First-principles data

Within HSE06 hybrid DFT, Nb on Zr's site next to Y on Zr's site in monoclinic ZrO2 (P21/c) (charge -1, spin 1/2, about C1 symmetry, nucleus: Zr with 7 O at 2.05 to 2.28 Å, 3.42 Å from the atom with the most spin) (remark: hardly checked against measurements for such a metal; the isotropic part is numerically unsure by about 3 MHz; the isotropic part lacks core polarization) is found to have a ⁹¹Zr principal hyperfine coupling constant of smallest magnitude of -9.92 MHz, an intermediate-magnitude principal value of the ⁹¹Zr hyperfine tensor of -10.9 MHz and a zirconium-91 principal hyperfine coupling (largest in magnitude) of -12.0 MHz.